First-principles data

DFT-r2SCAN predicts that Zr2Ni3Si5 (Ibam, no. 72) has a L* value of 76, an a* coordinate in CIELAB color space of 2, a b* (CIELAB color) of 2 and a CIE 1976 a,b chroma of 3. DFT-r2SCAN gives LaPd2As2 (I4/mmm) a size of the As NMR quadrupolar coupling CQ of 122 MHz and an As NQR frequency ν_NQR (highest line) of 60.9 MHz. DFT-r2SCAN gives Mg2RuSn (P63/mmc, no. 194) a PDOS(EF) of ruthenium 4d orbitals per eV per atom of Ru of 0.90, a PDOS(EF) of tin 5s orbitals per eV per atom of Sn of 0.048 and a PDOS(EF) of tin 5p orbitals per eV per atom of Sn of 0.61. DFT-r2SCAN predicts that LiNbO3 (C2/m) has a Nb 4d PDOS per atom integrated over occupied states of 2.5, a band center ε_4d − E_VBM of occupied Nb states of -3.48 eV, an O 2p PDOS per atom integrated over occupied states of 4.9 and a band center ε_2p − E_VBM of occupied O states of -1.95 eV.